Task: estimate the HSE06 result for CaIn$_{2}$Te$_{4}$ in I422 (-4.5% biaxial strain in the (001) plane, other dimensions held).
Answer: calculated minimum direct band gap 1.538 eV, hole effective mass (harmonic mean over directions) 0.397 m_0, strain energy 28.87 meV per atom and average in-plane stress (tensile positive) -3.364 GPa

Task: estimate the HSE06 result for CaZnSi in P63/mmc (-2.25% biaxial strain in the (0001) plane).
Answer: mean density of states in a window of roughly ±0.2 eV centred on E$_{F}$ 0.150 states/eV per atom

Q: What does LDA (VWN) give for Co$_{2}$HfP$_{2}$ in I4/mmm?
A: The mean density of states in a window of roughly ±0.2 eV centred on E$_{F}$ is 0.694 states/eV per atom, the spin polarisation of the electronic states near the Fermi level is -4.49 % and the largest atomic spin magnetic moment is 0.297 μB.

Task: estimate the r2SCAN result for Ti4WCu3 in P4/mmm (-4.5% biaxial strain in the (100) plane).
Answer: c-axis lattice parameter 11.60 angstrom, ρ 8.107 g/cm^3, ⟨d$_{NN}$⟩ 2.663 angstrom, minimum first-shell distance around Cu 2.639 angstrom, longest Cu bond length in the first coordination shell 3.343 angstrom and strain component in the direction normal to (100) 6.748 %